r²SCAN+rVV10 run on Cu(111) (clean surface), surface Cu atom (bonded to 9 Cu, and to Sb of the adsorbate; level with the adsorbate-free surface's top heavy atom; one of 3 alike) beside intact adsorbed SbMe3, θ = 1.14 nm⁻² finished: shortest bond length Cu-Cu = 2.49 Å, longest bond length Cu-Cu = 2.54 Å, bond length Cu-Sb (to the adsorbate) = 2.72 Å